Simulation summary

4H-silicon carbide [P6_3mc], Cu atom occupying a Si lattice site (Cu_{Si}), lattice site of multiplicity 2 and Wyckoff letter b, bonded to 4 C, bond lengths averaging 1.89 Å; HSE06 (remark: less sure for a partly filled d or f shell; the host's gap may be too narrow; this method missed its lab check); E(2-/3-) - E_VBM 2.72 eV; E_CBM - E(2-/3-) 0.42 eV
wurtzite CdS [P63mc], Cr on Cd's site; HSE06 (remark: less sure for a partly filled d or f shell; a charge may not be stable; this method missed its lab check); E(2+/1+) - E_VBM 0.03 eV; E_CBM - E(2+/1+) 2.20 eV [experimental value: CdS (P63mc): defect level below the conduction band = 1.5 eV (for Cr, donor, Cr2+(d4), approximate value)]